First-principles data

Ni16Pt15AuGe7Si24B [P1] by DFT (r2SCAN) -> formation enthalpy -0.5 eV atom⁻¹
CsNb4O10 [C2/m] by DFT (r2SCAN) -> formation enthalpy -2.8 eV atom⁻¹
GdLu₃O₆ [Ia3̄] by DFT (r2SCAN) -> formation enthalpy -3.8 eV atom⁻¹
Mg₂Ag₃Ga [Cmmm] by DFT (r2SCAN) -> formation enthalpy -0.1 eV atom⁻¹
BiMgSbO₆ [P321] by r2SCAN+rVV10 -> formation enthalpy -1.7 eV atom⁻¹
CuInAs₂O₄BrF [P1̄] by r2SCAN+rVV10 -> formation enthalpy -1.4 eV atom⁻¹
In₂HfO₅ [Pnma] by DFT (r2SCAN) -> formation enthalpy -2.5 eV atom⁻¹
Ca₂₃InPaW₇O₄₈ [P1] by r2SCANh -> formation enthalpy -3.0 eV atom⁻¹
Mg₁₃Al₂O₁₆ [R3̄m] by DFT (r2SCAN) -> formation enthalpy -3.0 eV atom⁻¹
CaMgPt₆ [Fm3̄m] by DFT (r2SCAN) -> formation enthalpy -0.6 eV atom⁻¹
KYPt₇ [R3̄m] by DFT (r2SCAN) -> formation enthalpy -0.6 eV atom⁻¹
NaThPd₆ [P4/mmm] by DFT (r2SCAN) -> formation enthalpy -0.6 eV atom⁻¹
TaNi₄RhTe₂ [I4/mmm] by DFT (r2SCAN) -> formation enthalpy -0.4 eV atom⁻¹
Bi2Si3O9 [P63/m] by hybrid DFT (HSE06) -> formation enthalpy -2.3 eV atom⁻¹
MnFe₃GeAs₃ [Pm] by DFT (r2SCAN) -> formation enthalpy -0.1 eV atom⁻¹
Bi4Se2S [R-3m] by r2SCAN+rVV10 -> formation enthalpy -0.3 eV atom⁻¹
PdPtCdPb [Cmcm] by DFT (r2SCAN) -> formation enthalpy -0.3 eV atom⁻¹
Cs₄K₃Mg₆F₁₉ [I4/mmm] by r2SCAN+rVV10 -> formation enthalpy -3.5 eV atom⁻¹
CsRh6Al4Bi2 [P4/mmm] by DFT (r2SCAN) -> formation enthalpy -0.8 eV atom⁻¹
Ca2BiTaO6 [R3] by DFT (r2SCAN) -> formation enthalpy -2.8 eV atom⁻¹
MnCo3Al2 [P4/mmm] by DFT (r2SCAN) -> formation enthalpy -0.4 eV atom⁻¹
LaPd₂Sn [P2/m] by DFT (r2SCAN) -> formation enthalpy -0.9 eV atom⁻¹
LiTiSiO₄ [C222₁], no spin by hybrid DFT (HSE06) -> formation enthalpy -2.8 eV atom⁻¹
Nb₂Mo₂Al [R3̄m] by DFT (r2SCAN) -> formation enthalpy -0.2 eV atom⁻¹
Ba₃HgTe₂Se₂ [C2/m] by r2SCAN+rVV10 -> formation enthalpy -1.7 eV atom⁻¹
Rb₁₂SiTe₃F₁₀ [Im3̄m] by hybrid DFT (HSE06) -> formation enthalpy -2.4 eV atom⁻¹
Ag₂MnTeO₆ [P3̄1c] by r2SCAN+U+rVV10 -> formation enthalpy -1.1 eV atom⁻¹
PbGeWO5 [C2/m] by DFT (r2SCAN) -> formation enthalpy -1.8 eV atom⁻¹
LaAlTeO₆ [P3̄1c] by hybrid DFT (HSE06) -> formation enthalpy -2.4 eV atom⁻¹
TiPt7 [I4/mmm] by DFT (r2SCAN) -> formation enthalpy -0.5 eV atom⁻¹
Hg2Al2Te5 [C2] by r2SCAN+rVV10 -> formation enthalpy -0.4 eV atom⁻¹
W₃MoS₁₄ [P3m1] by r2SCAN+rVV10 -> formation enthalpy -0.6 eV atom⁻¹